Calculated properties

Formula & Symmetry & System & Functional & Remark & Result \\
\hline
ScZrCu$_4$Ga$_2$ intermetallic & P$\bar{6}$m2 & (11$\bar{2}$0) slab, 8.3 Å thick & GGA-PBEsol & - & density of electronic states g(E) within roughly 0.2 eV on either side of the Fermi level 0.782 states/eV per atom \\
RhSn$_2$ intermetallic & I4/mcm & arsenic on the tin site (AsSn), x_As = 25% & LAK & - & density of electronic states g(E) within roughly 0.4 eV on either side of the Fermi level 0.435 states/eV per atom \\
Ni$_6$Co$_8$AlRu intermetallic & I4/mmm & - & LDA & doubtful: it includes the strain energy of another functional's geometry & formation energy -0.03 eV/atom \\
Ta$_3$Sn intermetallic & Pm$\bar{3}$n & silver on the tantalum site (AgTa), 1/24 substitution & SCAN+rVV10 & - & density of electronic states g(E) within roughly 0.4 eV on either side of the Fermi level 0.776 states/eV per atom \\
MgFeIr$_2$ intermetallic & Fm$\bar{3}$m & (110) slab, 4.3 Å thick & r²SCAN & doubtful & surface energy σ 1.98 J m-2 \\
Ag$_{11}$AuSn$_4$ intermetallic & Pmmm & pair arrangement: intermediate & HSE & - & density of electronic states g(E) within roughly 0.4 eV on either side of the Fermi level 0.250 states/eV per atom \\
Po1 Te1 Y2 & P4/mmm & - & rev-vdW-DF2 & - & K$_0$ 61 GPa \\
Sc$_5$Ni$_4$Zn intermetallic & P4/mmm & (101) slab, 12.4 Å thick & LDA & doubtful & density of electronic states g(E) within roughly 0.2 eV on either side of the Fermi level 0.796 states/eV per atom \\
Rh$_2$Co$_3$Ni intermetallic & P3m1 & - & GGA-PBEsol & - & formation energy 0.08 eV/atom \\
lanthanum nickel germanide La$_3$Ni$_3$Ge$_2$ & Cmcm & (001) slab, 7.9 Å thick & r²SCAN & - & density of electronic states g(E) within roughly 0.2 eV on either side of the Fermi level 0.893 states/eV per atom \\
barium magnesium oxide BaMg$_2$O$_3$ & Immm & (100) slab, 7.1 Å thick & r2SCAN+D3(BJ) & doubtful: it includes the strain energy of another functional's geometry & surface energy σ 1.54 J m-2 \\
Ag5Cu2Al7 & P-6m2 & Hg substituting for Al (site 4 of 4), 3.57% Hg & vdW-DF3-opt1 & - & density of electronic states g(E) within roughly 0.4 eV on either side of the Fermi level 0.252 states/eV per atom \\
Zr$_5$Fe$_4$Co intermetallic & P4/mmm & - & r2SCAN+rVV10 & - & magnetization M 0.36 Bohr magnetons per atom \\
Fr3K2AgSbP & R3m & - & r²SCAN & doubtful & orientationally averaged effective hole mass (harmonic average) 1.264 m0 \\
Ni$_2$Cu$_7$ intermetallic & P$\bar{3}$1m & - & PET-OMat-S (machine-learned potential) & - & C$_{44}$ 51.56 GPa; ν (Hill average) 0.328; longitudinal sound velocity v$_l$ (polycrystalline) 5.145 km s⁻¹; S-wave velocity of the polycrystalline material 2.601 km s⁻¹; Θ$_D$ (elastic) 384.6 K \\
strontium monofluorophosphate(001) slab & P2$_1$/c & 3.4 Å thick & GGA-PBEsol & - & conduction band minimum below the vacuum level 1.79 eV \\
Ga & - & (010) film, about 12 Å thick, with Al for the outermost Ga & HSE & - & calculated energy gap 0.00 eV \\
BaPdAlSi2 & I-4m2 & potassium-for-barium substitution, 1/5 substitution & GGA-PBEsol & - & density of electronic states g(E) within roughly 0.4 eV on either side of the Fermi level 0.289 states/eV per atom \\
indium tin bromide InSnBr$_3$ & R$\bar{3}$ & (10$\bar{1}$0) slab, 8.9 Å thick & r²SCAN & - & calculated minimum direct energy gap 2.624 eV \\
Nb$_5$Pt$_4$Cu intermetallic & P4/mmm & neutral vacant copper site (VCu), 40-atom supercell & r²SCAN & - & avg. 1NN radial relaxation around the defect (+ outward, − inward) -0.021 Å; max. displacement of host atoms 0.051 Å \\
Mg$_2$Ag$_2$In intermetallic & P4/mbm & (100) slab, 11.3 Å thick & r2SCAN+SOC & - & electron work function 3.75 eV \\
rubidium barium bromide RbBaBr$_3$ & Pmmn & (100) slab, 9.8 Å thick & r²SCAN & - & E$_{vac}$ − E$_{VBM}$ 6.24 eV \\
F4 H2 Sr1 Te1 & P$\bar{1}$ & - & TASK & doubtful & electron band mass 0.51 m0 \\
CuPt$_7$Au intermetallic & Imm2 & - & PET-OMAD-S (machine-learned potential) & - & formation energy -0.01 eV/atom \\
BaPdZn$_2$ intermetallic & R3m & (11$\bar{2}$0) slab, 8.8 Å thick & HSE12s & - & density of electronic states g(E) within roughly 0.2 eV on either side of the Fermi level 0.530 states/eV per atom \\
Nb5Ge2Sb & I4/mcm & neutral H interstitial, 32-atom cell & rev-vdW-DF2 & - & density of electronic states g(E) within roughly 0.4 eV on either side of the Fermi level 0.589 states/eV per atom \\
magnesium nickel iridium oxide MgNi$_2$IrO$_6$ & R3 & neutral vacant nickel site (VNi) (site 2 of 2), 40-atom supercell & GGA-PBEsol & - & density of electronic states g(E) within roughly 0.4 eV on either side of the Fermi level 0.608 states/eV per atom; net spin magnetization integrated over the cell 0.061 μB; maximum spin magnetic moment on a single atom 0.632 μB \\
hafnium zirconium carbide Hf$_5$Zr$_3$C$_8$ & P3m1 & neutral vacant carbon site (VC) (site 8 of 8), 48-atom simulation cell, with respect to the elemental phases & GGA-PBEsol & - & formation energy E$_f$ 0.96 eV \\
Ca$_8$Mg$_2$Rh intermetallic & - & film, in (001) orientation,, with a thickness of about 13 Å, orientation given in the ordered crystal's own axes & GGA-PBEsol & - & density of electronic states g(E) within roughly 0.2 eV on either side of the Fermi level 0.982 states/eV per atom \\
cobalt silicide Co$_7$Si & Fm$\bar{3}$m & aluminum on the silicon site (AlSi), 1/4 substitution & HSE & doubtful: it includes the strain energy of another functional's geometry & energy of substitution -0.01 eV \\
Mo3 Se6 Ta1 Te2 & P$\bar{6}$m2 & bismuth on the molybdenum site (BiMo) (site 1 of 2), 1/12 substitution & r2SCAN-L & doubtful: the cells may differ in a second way, such as a distortion that only some of them made, so their differences needn't come from the stated change & density of electronic states g(E) within roughly 0.4 eV on either side of the Fermi level 0.371 states/eV per atom \\
silver tin selenide Ag$_2$SnSe$_3$ & Fdd2 & (010) slab, 19.2 Å thick & GGA-PBEsol & - & E$_{vac}$ − E$_{VBM}$ 5.33 eV \\